DFT results

- Ba1 Ni1 Si1, (001) slab, roughly 8 angstroms thick, using the ordered phase's crystallographic axes, outermost silicon atoms replaced by gallium: DFT (PBEsol) nearest-neighbor distance averaged over all atoms 2.558 angstrom, distance between the outermost atomic planes 6.507 angstrom, substituent–host nearest-neighbor distance in the film 2.301 angstrom
- O2 Sr1 Zn1 (Pnma), (010)-oriented surface, 5.0 Å thin film: HSE06 hybrid DFT nearest-neighbor distance averaged over all atoms 1.998 angstrom, extent of the slab's atomic coordinates along the surface normal 3.391 angstrom, minimum nearest-neighbour distance 1.815 angstrom
- Pd1 Zn5 (Cmmm), (010)-oriented surface, 17.3 Å thin film: r2SCAN meta-GGA nearest-neighbor distance averaged over all atoms 2.678 angstrom, extent of the slab's atomic coordinates along the surface normal 15.51 angstrom, minimum nearest-neighbour distance 2.673 angstrom
- Fe1 Ni6 (I4/mmm), (100)-oriented surface, 3.7 Å thin film: r2SCAN meta-GGA nearest-neighbor distance averaged over all atoms 2.336 angstrom, extent of the slab's atomic coordinates along the surface normal 2.309 angstrom, minimum nearest-neighbour distance 2.274 angstrom
- Cu1 In4 Ni1 (P4/mmm), (101)-oriented surface, 3.6 Å thin film: r2SCAN meta-GGA nearest-neighbor distance averaged over all atoms 2.603 angstrom, extent of the slab's atomic coordinates along the surface normal 1.575 angstrom, minimum nearest-neighbour distance 2.572 angstrom
- K1 Li1 Te2 Zn1 (C2/m), (100)-oriented surface, 12.0 Å thin film: DFT (PBEsol) nearest-neighbor distance averaged over all atoms 2.796 angstrom, extent of the slab's atomic coordinates along the surface normal 10.38 angstrom, minimum nearest-neighbour distance 2.564 angstrom
- Ge1 O6 Si1 Sn1 (P312), (112̄0)-oriented surface, 4.8 Å thin film: HSE06 hybrid DFT nearest-neighbor distance averaged over all atoms 1.768 angstrom, extent of the slab's atomic coordinates along the surface normal 4.211 angstrom, minimum nearest-neighbour distance 1.658 angstrom
- Co2 Ni3 Pt2 (R3̄m), (112̄0)-oriented surface, 6.5 Å thin film: r2SCAN meta-GGA nearest-neighbor distance averaged over all atoms 2.410 angstrom, extent of the slab's atomic coordinates along the surface normal 5.356 angstrom, minimum nearest-neighbour distance 2.309 angstrom
- Ba2 Pt1 (R3̄m), (112̄0)-oriented surface, 6.8 Å thin film: r2SCAN meta-GGA nearest-neighbor distance averaged over all atoms 3.004 angstrom, extent of the slab's atomic coordinates along the surface normal 4.380 angstrom, minimum nearest-neighbour distance 2.973 angstrom
- Ni1 Pt2 Ru3 (P3m1), (112̄0)-oriented surface, 5.4 Å thin film: DFT (PBEsol) nearest-neighbor distance averaged over all atoms 2.493 angstrom, extent of the slab's atomic coordinates along the surface normal 4.029 angstrom, minimum nearest-neighbour distance 2.428 angstrom
- Ag4CuIn3 (P3m1), (11-20) surface, 4.6 Å film: r2SCAN meta-GGA nearest-neighbor distance averaged over all atoms 2.709 angstrom, extent of the slab's atomic coordinates along the surface normal 3.737 angstrom, minimum nearest-neighbour distance 2.337 angstrom
- NiAu2Sn4 (C2/m), (001) surface, 5.8 Å film: r2SCAN meta-GGA nearest-neighbor distance averaged over all atoms 2.611 angstrom, extent of the slab's atomic coordinates along the surface normal 5.185 angstrom, minimum nearest-neighbour distance 2.599 angstrom
- Mg1 Pd4 Pt4 (I4/mmm), (110)-oriented surface, 11.8 Å thin film: r2SCAN meta-GGA nearest-neighbor distance averaged over all atoms 2.734 angstrom, extent of the slab's atomic coordinates along the surface normal 9.947 angstrom, minimum nearest-neighbour distance 2.717 angstrom
- Au1 Nb2 (P4/nmm), (100)-oriented surface, 8.4 Å thin film: r2SCAN meta-GGA nearest-neighbor distance averaged over all atoms 2.729 angstrom, extent of the slab's atomic coordinates along the surface normal 6.906 angstrom, minimum nearest-neighbour distance 2.632 angstrom
- Fe4 Hf5 Zn1 (P4/mmm), (110)-oriented surface, 8.8 Å thin film: r2SCAN meta-GGA nearest-neighbor distance averaged over all atoms 2.616 angstrom, extent of the slab's atomic coordinates along the surface normal 6.812 angstrom, minimum nearest-neighbour distance 2.490 angstrom
- Cd1 S1 Te2 Zn2 (I4̄m2), (100)-oriented surface, 4.2 Å thin film: HSE06 hybrid DFT nearest-neighbor distance averaged over all atoms 2.462 angstrom, extent of the slab's atomic coordinates along the surface normal 3.878 angstrom, minimum nearest-neighbour distance 2.246 angstrom
- Cu4 Pd5 V1 (P4/mmm), (101)-oriented surface, 11.8 Å thin film: r2SCAN meta-GGA nearest-neighbor distance averaged over all atoms 2.564 angstrom, extent of the slab's atomic coordinates along the surface normal 10.93 angstrom, minimum nearest-neighbour distance 2.521 angstrom
- Cd2 S2 Te1 Zn1 (P3m1), (112̄0)-oriented surface, 8.3 Å thin film: r2SCAN meta-GGA nearest-neighbor distance averaged over all atoms 2.459 angstrom, extent of the slab's atomic coordinates along the surface normal 7.499 angstrom, minimum nearest-neighbour distance 2.302 angstrom
- Al2 Ba1 Ge2 La1 (P3̄m1), (112̄0)-oriented surface, 8.6 Å thin film: r2SCAN meta-GGA nearest-neighbor distance averaged over all atoms 2.805 angstrom, extent of the slab's atomic coordinates along the surface normal 7.208 angstrom, minimum nearest-neighbour distance 2.463 angstrom
- N1 Sc2 (P6₃mc), (112̄0)-oriented surface, 4.8 Å thin film: r2SCAN meta-GGA nearest-neighbor distance averaged over all atoms 2.069 angstrom, extent of the slab's atomic coordinates along the surface normal 3.263 angstrom, minimum nearest-neighbour distance 2.013 angstrom
- Cu4 Mn1 Te4 (I4̄2m), (001)-oriented surface, 17.7 Å thin film: DFT (PBEsol) nearest-neighbor distance averaged over all atoms 2.509 angstrom, extent of the slab's atomic coordinates along the surface normal 16.82 angstrom, minimum nearest-neighbour distance 2.433 angstrom
- Fe1 Ni3 (R3̄m), (112̄0)-oriented surface, 7.4 Å thin film: DFT (PBEsol) nearest-neighbor distance averaged over all atoms 2.374 angstrom, extent of the slab's atomic coordinates along the surface normal 6.122 angstrom, minimum nearest-neighbour distance 2.347 angstrom
- Au4In2Sb (R-3m), (10-11) surface, 15.6 Å film: r2SCAN meta-GGA nearest-neighbor distance averaged over all atoms 2.769 angstrom, extent of the slab's atomic coordinates along the surface normal 14.35 angstrom, minimum nearest-neighbour distance 2.685 angstrom
- Al3 Fe1 Sc4 (P4/mmm), (110)-oriented surface, 6.8 Å thin film: DFT (PBEsol) nearest-neighbor distance averaged over all atoms 2.788 angstrom, extent of the slab's atomic coordinates along the surface normal 4.634 angstrom, minimum nearest-neighbour distance 2.500 angstrom